[r2SCAN-D4//ωB97X-D3(BJ)] gas-phase dissociative ionization e⁻ + Mg(EtCp) → Mg + EtCp⁺ + 2 e⁻ (remark: not checked against measurements; a ground state's spin is unsure): 0 K thermochemical limit for the reaction = 9.76 eV
[r2SCAN+rVV10] pseudomorphic Fe/Cu(111), θ = 3 ML: surface work function = 5.25 eV, nearest-neighbour distance between first-layer atoms and substrate Cu atoms = 2.56 angstrom, Bader charge per atom in the first layer = 0.08 e, unsigned Hirshfeld spin moment per atom in the outermost layer = 2.85 μ_B, d-band center (ε_d) of the topmost layer relative to E_F = -1.06 eV